Computed values

crystal; symmetry; system; theory; remark; result
TiF2* → TiF* + F* on the Al-terminated Al3Ti(110) surface; -; -; rev-vdW-DF2; this method puts whole depositions too far uphill; reaction energy (each species adsorbed separately) 0.70 eV
SiI3OC(CH3)(CHC(CH3)(O))(a) → acac(a) + SiI3(a) on CoSi (100) with Co/Si termination; -; acac: acetylacetonate; optB88-vdW//rev-vdW-DF2; "the same calculation in rev-vdW-DF2 missed its lab check; only an estimate, as no saddle converged; further bonds break past the saddle"; energy of the transition state relative to the gas-phase reactant -2.22 eV
CaPd5; P6/mmm; r2SCAN structure; r2SCAN with spin–orbit coupling; -; "ballistic conductance per area (across the (0001) plane) 0.890 ×10¹⁵ S/m²; ballistic conductance per area (across the (10-10) plane) 0.605 ×10¹⁵ S/m²; ballistic conductance per area (across the (11-20) plane) 0.617 ×10¹⁵ S/m²; ballistic conductance per area (across the (10-11) plane) 0.848 ×10¹⁵ S/m²"
surface reaction WO2Cl2* + B* ⟶ WO2Cl* + BCl* on the W(110) slab; -; -; RPBE//rev-vdW-DF2; a pose with a barely broken bond is lower; activation barrier from the separately adsorbed reactants 0.22 eV
gas-phase reaction CH3NHCHCH2 → CH3NH2 + C2H2; -; -; ωB97M-V//PBE0-D3(BJ); not checked against measurements; reaction enthalpy at 298 K 161.8 kJ/mol
AlMe2Cl adsorbed on GaN(0001), with three F for every four top Ga atoms; -; coverage 0.95 per nm², intact; RPBE-D3//r2SCAN+rVV10; "not checked against measurements; the slab has an unscreened polarization field; at best metastable, as a reacted form is lower in r2SCAN+rVV10; a bond of the surface opens"; adsorption energy (against half a free [AlMe2Cl]2 molecule) -2.17 eV
glassy InGaZnO4; -; "Zn atom (bonded to 4 O; 3.15 Å from the defect) at interstitial H (charge -1; as H on metal; nearest metals Zn at 1.7 Å, Zn at 1.8 Å, Ga at 3.0 Å, Ga at 3.0 Å and Zn at 3.2 Å)"; DFT (r2SCAN); "not checked against measurements; a learned potential made the glass; usually not the lowest form at this charge; without the cell's charged background, about 0.2 eV higher per unit of positive charge; with the core hole its sign may differ"; "initial-state Zn 1s binding-energy shift (relative to its element's mean in the defect-free film) 0.03 eV; initial-state Zn 1s binding-energy shift (relative to the same atom without the defect) 0.02 eV"
antipolar Pbca phase of HfO2 with Al substituted on 6.25% of the cation sites and 1.56% of the O sites vacant for charge compensation; -; clamped to the polar phase's (001) plane at +2% biaxial strain, in its own lowest orientation, one quasi-random Hf30Al2O63 cell; HSE06 on r2SCAN+rVV10 geometries; not checked against measurements; energy relative to the polar Pca21 film 14.9 meV per formula unit